First-principles data

Q: What does PBEsol give for HfTa6Mo2 in No. 12?
A: The density of states within about 0.2 eV of the Fermi level is 1.014 states/eV per atom, the shear modulus (Hill average) is 72.01 GPa, the Young's modulus (Hill average) is 193.2 GPa, the Poisson's ratio (Hill average) is 0.341, the longitudinal speed of sound in a polycrystal is 4.406 km/s and the transverse speed of sound in a polycrystal is 2.162 km/s.